According to DFT-r2SCAN, one bromine atom introduced into the amorphous MoN structure (averaged over structural models) (remark: not checked against measurements; a site's energy may be too low, if the glass itself settled; a most stable site has a host atom moved to another place, and a lower one may have been missed; the glass itself settled at a site, which makes this unsure; a learned potential made the glass) has a zero-point correction to the solution energy at the most stable site from Br2 gas of 0.02 eV.